First-principles data

According to r²SCAN+rVV10, a monoclinic Al2O3(100)/zinc-blende ZnTe(110) junction has a work of separation (WoS) of 0.21 J/m2, a shortest nearest-neighbor distance across the interface of 3.23 angstrom and an interface dipole potential of 0.10 eV.
At the r²SCAN+rVV10 level, a cubic ZnSe(110)/cubic antiperovskite Ca3PN(110) junction shows a work of separation (WoS) of 0.91 J/m2, a shortest nearest-neighbor distance across the interface of 1.93 angstrom and an interface dipole potential of 2.05 eV.
According to r²SCAN+rVV10, P21/c Sr2B2O5(001) on F-43m SiC(110) has a work of separation (WoS) of 1.34 J/m2, a shortest nearest-neighbor distance across the interface of 1.75 angstrom and an interface dipole potential of -3.65 eV.
At the r²SCAN+rVV10 level, Ru(0001) on TaSi2(0001) (C40 structure) (remark: this method failed its lab check) shows an interfacial cleavage energy of 5.18 J/m2, a W_adh (upper limit 2 × metal surface energy) of 5.18 J/m2 and a contact angle of 53 °.
At the r²SCAN+rVV10 level, P-3m1 Sc2C(0001) on Pm-3m SrTl(111) shows a work of separation (WoS) of 1.97 J/m2, a shortest nearest-neighbor distance across the interface of 3.12 angstrom and a work function difference (film minus the substrate) of 0.74 eV.
According to r²SCAN+rVV10, a pyrite-type CuS2(110)/tetragonal HgCdTe2(100) [zincblende (110)] junction (remark: this method failed a lab check: work of separation) has a work of separation (WoS) of 0.37 J/m2.
According to r²SCAN+rVV10, In(101) in contact with N-terminated tungsten carbide-type TaN(0001) has an interfacial cleavage energy of 2.12 J/m2, a W_adh (upper limit 2 × metal surface energy) of 1.03 J/m2, a contact angle of 0 ° and an equilibrium interfacial distance d_0 of 1.66 angstrom.
According to r²SCAN+rVV10, a cubic TmAu(110)/orthorhombic Mo2C(010) junction has a work of separation (WoS) of 3.26 J/m2, a shortest nearest-neighbor distance across the interface of 2.26 angstrom and a work function difference (film minus the substrate) of -0.62 eV.
At the r²SCAN+rVV10 level, Au(111) in contact with Ta2Si(101) shows an interfacial cleavage energy of 3.23 J/m2, a W_adh (upper limit 2 × metal surface energy) of 2.45 J/m2, a contact angle of 0 ° and an equilibrium interfacial distance d_0 of 1.95 angstrom.
According to r²SCAN+rVV10, a tetragonal TeO2(100)/columbite MgNb2O6(110) junction has a work of separation (WoS) of 1.12 J/m2, a shortest nearest-neighbor distance across the interface of 1.99 angstrom and an interface dipole potential of -0.55 eV.
At the r²SCAN+rVV10 level, Al3Sc(111) in contact with MoSi-terminated Mo3Si(001) (remark: this method failed its lab check) shows an interfacial cleavage energy of 3.07 J/m2, a W_adh (upper limit 2 × metal surface energy) of 3.00 J/m2 and a contact angle of 0 °.
At the r²SCAN+rVV10 level, a cubic MgAg(111)/cubic ZrO2(111) junction (remark: this method failed a lab check: work of separation) shows a work of separation (WoS) of 0.78 J/m2.